| crystal | space group | case | functional | lowest optical phonon at the zone centre (negative if imaginary) [cm⁻¹] |
|---|---|---|---|---|
| Na2InGaH4 | Amm2 | ε = +2.4% along [001], all other strain components zero | DFT-PBEsol | -32.36 |
| SrCu2Te2 | I4/mmm | -2.4% uniaxial strain parallel to [100] | DFT-PBEsol | 43.31 |